Calculated properties

AlAu$_{2}$ in Fm$\bar{3}$m, (110) slab, 17.0-Å-thick slab
functional: rev-vdW-DF2
remark: doubtful: it includes the strain energy of another functional's geometry
specific surface energy: 1.1 J m⁻²

ZnAgMg$_{2}$Ba in I4mm, (100) slab, 6.8-Å-thick slab
functional: PBEsol
work function Φ: 3.2 eV